Simulation summary

Compound & Symmetry & Case & Functional & Remark & Result \\
\hline
β-Si3N4 & P63/m & Ti on Si's site next to a vacancy of N, on the N site with 3 Si neighbours at a mean 1.73 Å, net spin 0 μB at charge -1 and 1 μB at charge -2, in a metastable form at charge -2 & r²SCAN & such barriers missed their lab check, and real ones can be far lower & ΔE$_b$ for electron capture, q = -1 (classical, from potential energy curves along the configuration coordinate) 0.21 eV; E$_b$ (Marcus), electron capture, q = -1 0.21 eV \\
w-AlN & - & $\mathrm{Sr_{Al}}$ center, total magnetization (μB): 1 for q = 0, 0 for q = -1 & DD-r²SCAN & from an extrapolated curve; such barriers missed their lab check, and real ones can be far lower & classical hole capture barrier at charge -1 from the configuration coordinate diagram 0.33 eV \\
alpha-Al$_2$O$_3$ & R$\bar{3}$c & $\mathrm{C_{O}}$-$\mathrm{Va_{O}}$ complex, total magnetization (μB): 1 for q = +3, 0 for q = +2 & HISS & it has rearranged away from the named sites; one charge is never the lowest (negative U); such barriers missed their lab check, and real ones can be far lower & classical hole capture barrier at charge +2 from the configuration coordinate diagram 0.27 eV; Marcus hole-capture barrier, q = +2 0.21 eV \\
rutile (O$_2$Ti) & - & $\mathrm{Mn_{Ti}}$ center, total magnetization (μB): 4 for q = -1, 5 for q = -2 & DD-r²SCAN & depends on the cell's size; the host also self-traps holes; from an extrapolated curve; such barriers missed their lab check, and real ones can be far lower & classical hole capture barrier at charge -2 from the configuration coordinate diagram 0.32 eV; Marcus hole-capture barrier, q = -2 0.32 eV \\
monoclinic HfO$_2$ & - & $\mathrm{Nb_{Hf}}$-$\mathrm{H_{i}}$ complex, total magnetization (μB): 0 for q = 0, 1 for q = -1 & r²SCAN & from an extrapolated curve; such barriers missed their lab check, and real ones can be far lower & ΔE$_b$ for electron capture, q = 0 (classical, from potential energy curves along the configuration coordinate) 0.01 eV \\
monoclinic ZrO2 & P21/c & N on O's site, on the O site with 4 Zr neighbours at a mean 2.21 Å, net spin 1 μB at charge 0 and 0 μB at charge -1, in a metastable form at charge 0 & HISS & one charge is never the lowest (negative U); the host also self-traps holes; such barriers missed their lab check, and real ones can be far lower & classical hole capture barrier at charge -1 from the configuration coordinate diagram 0.18 eV; Marcus hole-capture barrier, q = -1 0.11 eV \\
HfO$_4$Zr & Pc & $\mathrm{Sr_{Hf}}$ center, total magnetization (μB): 0 for q = 0, 1 for q = -1 & DD-r²SCAN & a lower electronic state was found; one charge is never the lowest (negative U); the host also self-traps holes; such barriers missed their lab check, and real ones can be far lower & classical hole capture barrier at charge -1 from the configuration coordinate diagram 0.21 eV \\
3C-SiC & F-43m & vacancy of C, net spin 0 μB at charge +2 and 1 μB at charge +1 & HSE06 & from an extrapolated curve; such barriers missed their lab check, and real ones can be far lower & ΔE$_b$ for electron capture, q = +2 (classical, from potential energy curves along the configuration coordinate) 0.00 eV; E$_b$ (Marcus), electron capture, q = +2 0.00 eV; Marcus hole-capture barrier, q = +1 0.63 eV \\